DFT results

harmonic transition-state theory on r²SCAN+rVV10//rev-vdW-DF2 run on the reaction SiHBr3* → SiBr3* + H* on Mo(110) (remark: the same calculation in rev-vdW-DF2 missed its lab check on barriers; it probably has a faster way to split; the saddle is mainly another motion than the bond's breaking; further bonds break past the saddle) finished: log10 of the forward rate constant in s⁻¹ (200 °C) = 9.6, log10 of the forward rate constant in s⁻¹ (300 °C) = 10.0, log10 of the forward rate constant in s⁻¹ (400 °C) = 10.3, log10 of the backward rate constant in s⁻¹ (300 °C, per site at unit coverages) = -2.1, log10 of the reaction probability per collision from the gas (300 °C) = 0.0
harmonic transition-state theory on r²SCAN+rVV10//rev-vdW-DF2 run on elementary step RuI2* + * → RuI* + I* on Ru(0001) (remark: the same calculation in rev-vdW-DF2 missed its lab check on barriers) finished: log10 of the forward rate constant in s⁻¹ (200 °C) = 11.7, log10 of the forward rate constant in s⁻¹ (300 °C) = 11.8, log10 of the forward rate constant in s⁻¹ (400 °C) = 11.9
harmonic transition-state theory on rev-vdW-DF2 run on the reaction CHCN* → CH* + CN* on N/Ti-terminated TiN(100) (remark: this method missed its lab check on barriers) finished: log10 of the forward rate constant in s⁻¹ (200 °C) = -8.7, log10 of the forward rate constant in s⁻¹ (300 °C) = -4.9, log10 of the forward rate constant in s⁻¹ (400 °C) = -2.1, log10 of the backward rate constant in s⁻¹ (300 °C, per site at unit coverages) = 4.6
harmonic transition-state theory on rev-vdW-DF2 run on the reaction CH3CH(CH2)CH3* → CH3C(CH2)CH3* + H* on Al-terminated Al3Ti(110) (remark: this method missed its lab check on barriers) finished: log10 of the forward rate constant in s⁻¹ (200 °C) = 3.8, log10 of the forward rate constant in s⁻¹ (300 °C) = 5.4, log10 of the forward rate constant in s⁻¹ (400 °C) = 6.6, log10 of the backward rate constant in s⁻¹ (300 °C, per site at unit coverages) = 6.7
harmonic transition-state theory on rev-vdW-DF2 run on dissociation of adsorbed WO2F into WOF* and O* on Si-terminated t-WSi2(112) (tetragonal) (remark: this method missed its lab check on barriers; the saddle has no imaginary mode on a rigid slab; the surface itself rearranges; the barrier may be too low, as DFT didn't follow the whole path) finished: log10 of the forward rate constant in s⁻¹ (200 °C) = 1.0, log10 of the forward rate constant in s⁻¹ (300 °C) = 3.0, log10 of the forward rate constant in s⁻¹ (400 °C) = 4.5
harmonic transition-state theory on rev-vdW-DF2 run on reaction HN(CH3)2* → N(CH3)2* + H* on Si-terminated tetragonal MoSi2(112) precovered with 2.4 N(CH3)2 per nm², 1.24 nm² cell (remark: this method missed its lab check on clean surfaces' barriers) finished: log10 of the forward rate constant in s⁻¹ (200 °C) = 3.5, log10 of the forward rate constant in s⁻¹ (300 °C) = 5.2, log10 of the forward rate constant in s⁻¹ (400 °C) = 6.4, log10 of the backward rate constant in s⁻¹ (300 °C, per site at unit coverages) = 2.4
harmonic transition-state theory on r²SCAN+rVV10//rev-vdW-DF2 run on HfNCl2(ads) → HfNCl(ads) + Cl(ads) on HfN(100) with mixed Hf/N termination (remark: the same calculation in rev-vdW-DF2 missed its lab check on barriers; the program warned about an electronic state) finished: log10 of the forward rate constant in s⁻¹ (200 °C) = 2.8, log10 of the forward rate constant in s⁻¹ (300 °C) = 4.6, log10 of the forward rate constant in s⁻¹ (400 °C) = 5.9, log10 of the backward rate constant in s⁻¹ (300 °C, per site at unit coverages) = 6.7
harmonic transition-state theory on RPBE//rev-vdW-DF2 run on elementary step CHOH* + * → HCO* + H* on Ir(211) finished: log10 of the forward rate constant in s⁻¹ (200 °C) = 7.3, log10 of the forward rate constant in s⁻¹ (300 °C) = 8.4, log10 of the forward rate constant in s⁻¹ (400 °C) = 9.1, log10 of the backward rate constant in s⁻¹ (300 °C, per site at unit coverages) = 2.5
harmonic transition-state theory on rev-vdW-DF2 run on c-[CCH(O)CH2CH2CCHCH2CH]* + O* → c-[CCH(O)CH2CH2CCHCHCH]* + OH* on Rh(211) (remark: this method missed its lab check on barriers) finished: log10 of the forward rate constant in s⁻¹ (200 °C, per site at unit coverages) = -0.7, log10 of the forward rate constant in s⁻¹ (300 °C, per site at unit coverages) = 1.7, log10 of the forward rate constant in s⁻¹ (400 °C, per site at unit coverages) = 3.4, log10 of the backward rate constant in s⁻¹ (300 °C, per site at unit coverages) = -5.4
harmonic transition-state theory on rev-vdW-DF2 run on the reaction SiHCH3* → SiCH3* + H* on Si-terminated TiSi(210) (axes b < c < a) (remark: this method missed its lab check on barriers) finished: log10 of the forward rate constant in s⁻¹ (200 °C) = 7.9, log10 of the forward rate constant in s⁻¹ (300 °C) = 8.9, log10 of the forward rate constant in s⁻¹ (400 °C) = 9.6, log10 of the backward rate constant in s⁻¹ (300 °C, per site at unit coverages) = 12.1
harmonic transition-state theory on optB88-vdW//rev-vdW-DF2 run on reaction Mo((CH3)3CN)2(N(CH3)2)2(NH)* → Mo((CH3)3CN)2(HN(CH3)2)(N(CH3)2)N* on Mo/N-terminated β-Mo2N(001) (remark: the same calculation in rev-vdW-DF2 missed its lab check on barriers; further bonds break past the saddle) finished: log10 of the forward rate constant in s⁻¹ (200 °C) = 3.6, log10 of the forward rate constant in s⁻¹ (300 °C) = 5.2, log10 of the forward rate constant in s⁻¹ (400 °C) = 6.3, log10 of the backward rate constant in s⁻¹ (300 °C) = 6.7
harmonic transition-state theory on optB88-vdW//rev-vdW-DF2 run on the reaction Ni(iPr-amd)2* + H* → Ni(iPr-amd)* + HiPr-amd* on Al/Ni-terminated NiAl(110), HiPr-amd: N,N'-diisopropylacetamidine, iPr-amd: N,N'-diisopropylacetamidinate (remark: the same calculation in rev-vdW-DF2 missed its lab check on barriers; the saddle is only one stage's, and another may be higher; DFT didn't follow the whole path) finished: log10 of the forward rate constant in s⁻¹ (200 °C, per site at unit coverages) = 7.1, log10 of the forward rate constant in s⁻¹ (300 °C, per site at unit coverages) = 8.1, log10 of the forward rate constant in s⁻¹ (400 °C, per site at unit coverages) = 8.8, log10 of the backward rate constant in s⁻¹ (300 °C, per site at unit coverages) = -2.8
harmonic transition-state theory on r²SCAN+rVV10//rev-vdW-DF2 run on the reaction Ti(C2H5)Br3* + H* → TiBr3* + C2H6* on Al-terminated γ-TiAl(110) (remark: the same calculation in rev-vdW-DF2 missed its lab check on barriers; a much lower path may exist; the slab's lower magnetic state isn't used) finished: log10 of the forward rate constant in s⁻¹ (200 °C, per site at unit coverages) = -1.3, log10 of the forward rate constant in s⁻¹ (300 °C, per site at unit coverages) = 1.3, log10 of the forward rate constant in s⁻¹ (400 °C, per site at unit coverages) = 3.2
harmonic transition-state theory on rev-vdW-DF2 run on CH3CH2CH2* ⟶ CH3CHCH2* + H* dissociation on the mixed Ru/Si-terminated (110) facet of RuSi (CsCl type) (remark: this method missed its lab check on barriers) finished: log10 of the forward rate constant in s⁻¹ (200 °C) = 6.4, log10 of the forward rate constant in s⁻¹ (300 °C) = 7.6, log10 of the forward rate constant in s⁻¹ (400 °C) = 8.4, log10 of the backward rate constant in s⁻¹ (300 °C, per site at unit coverages) = 5.9
harmonic transition-state theory on optB88-vdW//rev-vdW-DF2 run on bond scission of adsorbed AlH(CH3)2F that gives AlH(CH3)F* and CH3* on the Al-terminated (110) surface of Al3Ta (remark: the same calculation in rev-vdW-DF2 missed its lab check on barriers) finished: log10 of the forward rate constant in s⁻¹ (200 °C) = 1.2, log10 of the forward rate constant in s⁻¹ (300 °C) = 3.0, log10 of the forward rate constant in s⁻¹ (400 °C) = 4.2, log10 of the backward rate constant in s⁻¹ (300 °C, per site at unit coverages) = 2.8
harmonic transition-state theory on rev-vdW-DF2 run on *SiH3SiH2SiH2 → *SiH2SiH2 + *SiH3 on the Si-terminated (111) facet of C54-TiSi2 (remark: this method missed its lab check on barriers) finished: log10 of the forward rate constant in s⁻¹ (200 °C) = 8.6, log10 of the forward rate constant in s⁻¹ (300 °C) = 9.3, log10 of the forward rate constant in s⁻¹ (400 °C) = 9.7, log10 of the backward rate constant in s⁻¹ (300 °C, per site at unit coverages) = 8.0